Computed values

VIrCoGe (P4mm) was studied in MACE-MPA-0 (machine-learned potential) (remark: without LO-TO splitting), where its top zone-centre optical mode equals 231 cm-1.
Within HSE06 hybrid DFT, V<sub>2</sub>CrCu (P4/mmm) is found to have a computed band gap E<sub>g</sub> of 0.00 eV.